| compound | space group | functional | density of states within about 0.2 eV of the Fermi level [states/eV per atom] | Drude plasma energy (mean over directions) [eV] | Drude plasma energy (in the basal plane) [eV] | Drude plasma energy (along c) [eV] | resistivity times mean free path, ρλ (mean over directions) [10⁻¹⁶ Ω m²] | resistivity times mean free path, ρλ (in the basal plane) [10⁻¹⁶ Ω m²] |
|---|---|---|---|---|---|---|---|---|
| thallium gallium ditelluride (TlGaTe2) | R-3m, #166 | PBEsol | 0.352 | 4.129 | 3.988 | 4.398 | 22.03 | 23.54 |